Simulation summary

harmonic transition-state theory on r²SCAN+rVV10//rev-vdW-DF2 run on the reaction SiH2Br2* → SiHBr2* + H* on Si-terminated TaSi2(10-12) (remark: the same calculation in rev-vdW-DF2 missed its lab check on barriers; it probably has a faster way to split) finished: log10 of the forward rate constant in s⁻¹ (200 °C) = 13.0, log10 of the forward rate constant in s⁻¹ (300 °C) = 13.1, log10 of the forward rate constant in s⁻¹ (400 °C) = 13.1, log10 of the backward rate constant in s⁻¹ (300 °C, per site at unit coverages) = 8.9, log10 of the reaction probability per collision from the gas (300 °C) = 0.0
a mean-field microkinetic model on optB88-vdW//rev-vdW-DF2 (worse than guessing on published processes) run on thermally driven atomic layer deposition of CoSi on (100)-oriented, Co/Si-terminated CoSi via successive Co(acac)3, SiCl4 and H2 doses, doses: 10 Pa for 2 s then 100 Pa for 10 s then 100 Pa for 10 s, with 5 s purges, acac: acetylacetonate (remark: this model missed its lab check; the model has no sink for the precursor's carbon, so any that stays limits growth; some by-products' volatility is assumed; no growth of CoSi, with solid SiO2 favoured; that may be false, as this functional puts deposition too far uphill; not yet steady) finished: net Co growth per cycle (100 °C) = 0.00 atoms/nm², net Si growth per cycle (100 °C) = 0.0089 atoms/nm²
DD-PBE0 run on an interstitial O2 molecule in amorphous In-Ga-Zn oxide (In:Ga:Zn = 3:1:1), at a site beside a void where it rests at charge 0 as a triplet O2 molecule, with O bonded to no metal, and O bonded to no metal (remark: a learned potential made the glass; not checked against measurements, and a related check on crystals missed; one site in one model) finished: transition level below conduction band (0/-2) = 0.75 eV, transition level below conduction band (0/-1) = 1.03 eV, transition level below conduction band (-1/-2) = 0.46 eV
r²SCAN+rVV10 run on bare Mo(110) surface, MoO2Cl2 adsorbed on a full inhibitor layer of isopropanol (bound by iPrOH → C3H7O* + ½ H2; 3.9 per nm²), slab cell with a surface area of 1.54 nm² finished: shortest distance from the molecule's Cl to the surface's Mo = 2.76 Å, height of the precursor's Mo above the undisturbed layer's top heavy atom = 1.4 Å, net Bader charge of the adsorbed molecule = -0.89 e
transition-state theory on PBEsol run on single Rh adatom at a B-type step on Rh(111) with 50% Al in the edge row, at every other site (remark: the same calculation in r2SCAN+rVV10 missed its lab check on barriers; the adatom is metastable, as it's lower once it enters or rearranges the surface; the added element's arrangement is assumed) finished: rate per path of hopping along the step's foot (25 °C) = 19 s⁻¹, rate per path of hopping along the step's foot (100 °C) = 2900 s⁻¹, rate per path of hopping along the step's foot (250 °C) = 900000 s⁻¹, rate per path of hopping along the step's foot (400 °C) = 2.2e+07 s⁻¹
scalar-relativistic r²SCAN run on an isolated pair of neutral Be and Au atoms, lowest electronic state found, spin-unrestricted finished: expectation value of S² (0.15 Å apart) = 3.75, expectation value of S² (0.2 Å apart) = 3.75, expectation value of S² (0.25 Å apart) = 3.75, expectation value of S² (0.3 Å apart) = 0.76, expectation value of S² (0.35 Å apart) = 0.76, expectation value of S² (0.4 Å apart) = 0.76
transition-state theory on r²SCAN-D4//PBE0-D3(BJ) run on gas-phase reaction Sr(OEt)2 → Sr(OH)(OEt) + C2H4 (remark: not checked against measurements) finished: log10 of the high-pressure rate constant in s⁻¹ (200 °C) = -14.4, log10 of the high-pressure rate constant in s⁻¹ (300 °C) = -9.6, log10 of the high-pressure rate constant in s⁻¹ (400 °C) = -6.2
scalar-relativistic PBE0 run on pair of neutral Mo and Lu atoms in vacuum, lowest-energy state found, with respect to the isolated atoms (remark: not checked against measurements) finished: interaction energy (1.4 Å apart) = 29.26 eV, interaction energy (1.5 Å apart) = 17.37 eV, interaction energy (1.6 Å apart) = 10.07 eV, interaction energy (1.8 Å apart) = 2.657 eV, interaction energy (2 Å apart) = -0.070 eV, interaction energy (2.2 Å apart) = -0.919 eV
TASK on r²SCAN geometries run on crystalline InGaZnO4 (R3m) containing 7.7×10²⁰ cm⁻³ of substitutional Nb on 6.25% of the Ga positions, crystalline, Ga and Zn in distinct layers, ordered neutral dopants, lattice constants fixed at pristine r2SCAN values, dopant site symmetry m, SOC neglected (remark: not checked against measurements; another form is close in energy, and other methods may prefer it) finished: band velocity relative to the undoped band's (corrected for the array's band folding, at the Fermi surface) = 0.98, spectral weight kept by the unfolded band (at the Fermi surface) = 98 %, share of the band on Nb (at the Fermi surface) = 0.9 %, share of the band on the replaced atom before doping (at the Fermi surface) = 1.1 %
r²SCAN+rVV10 run on amorphous Si3N4 surface with 4.3 NH2 nm⁻² and 4.3 NH nm⁻², reaction Ru(tmm)(CO)3 → Ru(tmm)(CO)2* + CO (Ru(tmm)(CO)3 = tricarbonyl(trimethylenemethane)ruthenium) at a full inhibitor layer of acetic acid (bound by AcOH + NH2* → C2H3O2* + NH3; 4.3 per nm²), slab cell with a surface area of 1.16 nm² (remark: not checked against measurements; a spectator ligand has slipped on or left its metal; from a constrained structure, not a true saddle; its edge-sharing tetrahedra may be unusually reactive; one patch of a glass that a learned potential made; the constraint may raise the top; the slab has a lower form; the true top may be higher) finished: transition-state energy (relative to the separated reactants) = 1.70 eV, activation barrier (from the adsorbed state) = 2.35 eV, shift of the transition-state energy by the inhibitor (inhibited less uninhibited surface, each at its best site) = 0.78 eV
HSE06 ΔSCF on r²SCAN geometries run on diamond cubic silicon, fluorine in an interstitial position (F_i), charge -1, atom: F with 10 Si at 2.31 to 2.77 Å, part of the defect (remark: such values missed their lab check, which had only other elements; one k-point can split like atoms by about 0.3 eV) finished: core-level F 1s binding-energy shift (relative to interstitial F at charge +1) = -5.57 eV
ωB97M-V//r²SCAN+rVV10 run on EtOH adsorbed on amorphous HfO2 with 6.7 OH per nm², coverage 0.84 per nm², intact (remark: not checked against measurements; one small patch, and a learned potential made the glass) finished: adsorption energy (negative if bound) = -1.17 eV
r²SCAN+rVV10 run on bare W(110), C atom (in C6H5S; bonded to H and 2 C, and to W of the surface; C-C 1.44 Å, C-surface W 2.53 Å; one of 2 alike) of reacted PhSH (split into C6H5S (on W) and H (on W)), coverage 0.88 per nm² (remark: other products may be lower) finished: bond length C-H = 1.09 Å, height above the adsorbate-free surface's top heavy atom = 2.2 Å
HSE run on wurtzite AlN with Ca on 16.7% of the cation sites and Ti on 16.7% of the cation sites, stress-free, one quasi-random Al32Ca8Ti8N48 cell (remark: the same calculation in r2SCAN+rVV10 missed its lab check) finished: optical permittivity perpendicular to c = 4.87, optical permittivity along c = 5.03
RPBE ΔSCF on r²SCAN+rVV10 geometries run on Ru(0001)-(2×2) with 0.25 ML of O in hcp sites, surface Ru atom (bonded to O and 9 Ru, and to N of the adsorbate; 0.9 Å below the adsorbate-free surface's top heavy atom) beside intact adsorbed ZrCp(NMe2)3, surface concentration Γ = 0.99 nm⁻² (remark: its lab check passed, but had no case like this) finished: core-level Ru 3d5/2 binding energy (from the Fermi level, calibrated to one measured line) = 280.13 eV, core-level Ru 3d5/2 binding-energy shift (relative to the substrate's own line) = 0.13 eV
ωB97X-D3(BJ) run on gas-phase reaction MoO2Br2 + Si(OH)3(Si(OH)3) → Mo(OSi(OH)3)2Br2, second reactant: a molecular model of an oxygen vacancy, which is an Si-Si bond; surface modeled: silica (remark: the new group bends back onto the metal, which a surface may not allow) finished: Hirshfeld charge on the Mo in the product = 0.69 e, Hirshfeld charge on the less positive Si at the reaction site in the product = 0.56 e, Hirshfeld charge on the more positive Si at the reaction site in the product = 0.58 e
r²SCAN+rVV10 run on C-doped polar orthorhombic Hf0.5Zr0.5O2 (Pca2₁) with C on 6.25% of cation sites, unstressed, one Hf15Zr15C2O64 SQS, uniform polarization inversion, SA-type oxygen displacement across the cation planes, Pbcm structure on the path (remark: not checked against measurements) finished: switching barrier = 208.0 meV per formula unit, energy of the reversed state relative to the start, with the dopants left in place = -1.3 meV per formula unit, spontaneous polarization (half the charge switched along c) = 71.7 μC/cm²
r²SCAN+rVV10 run on M-phase (P21/c) Hf0.5Zr0.5O2 (110) film with 8 layers of metal ions and vacuum on both sides, clean slab, biaxial strain ε = +3%, Hf planes alternating with Zr planes (remark: not checked against measurements) finished: effective coordination number in cation layer 1 (counted from the surface, mean of both faces) = 5.2, effective coordination number in cation layer 2 (counted from the surface, mean of both faces) = 6.2, effective coordination number in cation layer 3 (counted from the surface, mean of both faces) = 6.45, effective coordination number in cation layer 4 (counted from the surface, mean of both faces) = 6.6
r²SCAN+rVV10 run on an antiparallel bilayer of WSe2 in AbA BaB stacking, sites lettered from the bottom, anions in capitals (remark: not checked against measurements) finished: valence band maximum relative to the vacuum above (at Γ) = -5.227 eV, share of the valence band maximum on layer 1 from the bottom = 50 %, share of the valence band maximum on layer 2 from the bottom = 50 %, conduction band minimum relative to the vacuum above (at 0.53 of the way from Γ to K) = -3.707 eV, share of the conduction band minimum on layer 1 from the bottom = 50 %, share of the conduction band minimum on layer 2 from the bottom = 50 %
HSE06 on r²SCAN geometries run on amorphous multicomponent oxide with In, Ga and Zn cations in a mole ratio of 1:1:4, In atom (bonded to 5 O at 2.12 to 2.20 Å), non-defective cell, melt-quench realization 1 (remark: such values missed their lab check, which had only other elements; a learned potential made the glass) finished: quadrupole coupling C_Q of ¹¹⁵In = 222 MHz
HSE06 on r²SCAN geometries run on amorphous indium-gallium oxide (1:5 In:Ga), O atom (neighbours Ga at 1.81 Å (which has 4 O), Ga at 1.85 Å (4 O), In at 2.15 Å (5 O); 2.57 Å from the defect) at interstitial H (charge 0; as H on metal; nearest metals Ga at 2.2 Å, Ga at 2.9 Å, In at 3.1 Å, Ga at 3.3 Å and Ga at 3.3 Å) (remark: a learned potential made the glass; the structure isn't a minimum in HSE06; this form is never the stable one in HSE06) finished: net s spin on the atom (in its PAW sphere) = 0.002 electrons, net p spin on the atom (in its PAW sphere) = 0.038 electrons
ωB97X-D3(BJ) run on gaseous AsH⁺, doublet, cation of: arsenic monohydride finished: Hirshfeld charge on the As atom = 0.93 e, Hirshfeld charge on the H atom = 0.07 e, Hirshfeld spin population on the As atom = 0.98, Hirshfeld spin population on the H atom = 0.02
scalar-relativistic r²SCAN run on pair of neutral C and Os atoms in vacuum, energetically lowest electronic state obtained finished: energy of the next electron configuration found above the lowest (0.2 Å apart) = 0.22 eV, energy of the next electron configuration found above the lowest (0.25 Å apart) = 0.25 eV, energy of the next electron configuration found above the lowest (0.3 Å apart) = 0.50 eV, energy of the next electron configuration found above the lowest (0.35 Å apart) = 0.97 eV, energy of the next electron configuration found above the lowest (0.7 Å apart) = 0.53 eV, energy of the next electron configuration found above the lowest (0.8 Å apart) = 0.28 eV
r²SCAN-D4//ωB97X-D3(BJ) run on gaseous NbCl2, name: niobium dichloride (remark: not checked against measurements; a ground state's spin is unsure) finished: adiabatic electron affinity = 0.93 eV, anion vertical detachment energy = 0.97 eV
HSE06 on r²SCAN geometries run on amorphous multicomponent oxide with In, Ga and Zn cations in a mole ratio of 1:4:1, In atom (neighbours O at 2.04, 2.08, 2.15, 2.19 and 2.38 Å; nearest metal Ga at 3.11 Å; 4.35 Å from the defect) at an O vacancy (charge +1; the missing O was bonded to 1 In and 2 Ga; nearest metals Ga at 1.8 Å, Ga at 1.9 Å, In at 2.2 Å, Ga at 3.0 Å and Ga at 3.2 Å) (remark: not checked against measurements; a learned potential made the glass; this method's Ga and In couplings were 30 to 70% too small in two measured radicals; the isotropic part lacks core polarization; this form is never the stable one in HSE06) finished: isotropic ¹¹⁵In hyperfine coupling = 63.4 MHz, principal ¹¹⁵In hyperfine value (smallest in size) = 62.3 MHz, principal ¹¹⁵In hyperfine value (middle in size) = 62.9 MHz, principal ¹¹⁵In hyperfine value (largest in size) = 65.0 MHz
r²SCAN+rVV10 run on atomic F on the H-terminated Ge(110) surface, with every outermost Ge atom capped by one H, at an adsorbate coverage of 0.74 per square nanometre (remark: at best metastable, as a reacted form is lower in r2SCAN+rVV10; a bond of the surface opens) finished: shortest bond from adsorbate F to surface Ge = 1.77 Å
PBEsol (partly with r²SCAN force constants) + T-matrix and Boltzmann transport run on zinc-blende GaAs (F-43m), Te on As's site, charge +1, no free-carrier scattering, 1e20 defects/cm³ (remark: the same calculation in r2SCAN missed its lab check on dopants that give free carriers; the defect's scattering is probably a little low) finished: reduction of the lattice thermal conductivity at 300 K = 24 %, added thermal resistivity at 300 K = 8.9 m K/kW
LAK ΔSCF on r²SCAN geometries run on amorphous InGaZnO4 (cooled at 3 K/ps), O atom (of a hydroxyl; neighbours Zn at 2.02 Å (which has 4 O), In at 2.15 Å (6 O), In at 2.46 Å (6 O); H at 0.969 Å; 0.97 Å from the defect) at interstitial H (charge +1; as a hydroxyl; nearest metals Zn at 2.4 Å, In at 2.6 Å, In at 2.7 Å, In at 2.8 Å and In at 2.8 Å) (remark: a learned potential made the glass; without the cell's charged background, about 0.2 eV higher per unit of positive charge) finished: core-level O 1s binding-energy shift (relative to its element's mean in the defect-free film) = 1.88 eV
PBEsol + Landauer transport run on (31-44) twin boundary in hexagonal close-packed rhenium (remark: the same calculation in r2SCAN missed its lab check) finished: specific resistance = 1.22 fΩ m², mean electron reflection probability = 60.6 %, Landauer conductance per area = 0.4958 ×10¹⁵ S/m²
r²SCAN+rVV10//rev-vdW-DF2 run on H atom transfer from adsorbed SiH2N(CH3)2 to the Si-terminated CoSi2(111) surface, leaving SiHN(CH3)2* (remark: not checked against measurements) finished: reaction energy (each species adsorbed separately) = -0.06 eV
PBE0-D3(BJ)//ωB97X-D3(BJ) run on gas-phase reaction of IrCl(CO)3 with H2O giving the oxidative-addition product IrH(OH)Cl(CO)3 (remark: the same calculation in ωB97M-V missed its lab check on activation energies) finished: activation enthalpy at 298 K (from separated reactants, singlet path) = 178.7 kJ/mol
optB88-vdW//r²SCAN+rVV10 run on clean TiN(100), reaction [C2H5O]* + Mo(PhEt)2 → [C2H5O]Mo(PhEt)* + PhEt (Mo(PhEt)2 = bis(ethylbenzene)molybdenum) at a full inhibitor layer of ethanol (bound by EtOH → C2H5O* + ½ H2; 6.7 per nm²), less one molecule per cell,, slab cell with a surface area of 1.78 nm² (remark: not checked against measurements; the separated products may be too high) finished: reaction energy (from the separated reactants to the separated products) = 1.40 eV